compound  space group  case  experimental value  theory  remark  result
InS (indium(II) sulfide)  No. 12  V$_\text{In}^{×}$, 36-atom supercell at +1% (001) epitaxial strain  -  PBE+D3(BJ)  -  mean outward NN displacement Δr around the defect 0.114 Å; maximum change in position of a host atom 0.596 Å
ordered In$_{0.5}$Ga$_{0.5}$PN$_{2}$O  No. 1  -  -  SevenNet-l3i5 (machine-learned potential)  -  mean atomic volume 12.8 Å3/atom
α-quartz germanium oxide  -  -  band gap 6.6 eV (hexagonal, quartz type)  HSEsol  -  calculated direct band gap 4.907 eV
FeCoSi$_{4}$  No. 166  (11-20) surface plane, film thickness 7.5 Å  -  PBEsol  doubtful  mean nearest-neighbour (NN) spacing 2.291 Å; height difference between the highest and lowest nuclei in the film 5.888 Å; minimum interatomic distance 2.265 Å
ordered K$_{0.5}$Na$_{0.5}$MnFeAs$_{2}$  No. 35  -  -  PBE  doubtful: it includes the strain energy of another functional's geometry  formation energy from the elements -0.21 eV per atom
2H-WSe2  P63/mmc  Nb substituting for W, 1 in 8  -  LDA  doubtful: it includes the strain energy of another functional's geometry  substitution energy -0.75 eV
AlB$_{3}$N$_{2}$P$_{2}$  No. 8  -  -  PBEsol  -  calculated VBM–CBM gap 0.66 eV
monoclinic LiYO$_{2}$  -  -  -  HSE06@PBE  -  calculated direct band gap 5.880 eV
PbSi9  R3m  -  -  MACE-MPA-0 (machine-learned potential)  -  formation energy from the elements 0.14 eV per atom
LaCu$_{2}$Ni$_{3}$  No. 191  -  -  PBEsol  -  mean atomic volume 14.2 Å3/atom
CoFe  No. 187  (11-20) surface plane, film thickness 7.4 Å  -  LDA  doubtful  average DOS within approximately ±0.2 eV of the Fermi level 2.604 states/eV per atom
WMoS3Se  Cm  Sb substituting for S (site 5 of 6), 16.7% Sb  -  HSE06  -  calculated largest spacing between adjacent energy levels near the Fermi level 0.205 eV; calculated energy of the lowest unoccupied state relative to the highest occupied state 0.000 eV